{"compound": "LuAl3O6", "space_group": "R3", "system": "+0.8% uniaxial strain along [1-100]", "method": "PET-MAD-S 1.6+D3(BJ) (machine-learned potential)", "strain energy per atom [meV per atom]": 0.588, "uniaxial normal stress (compression negative) [GPa]": 2.469}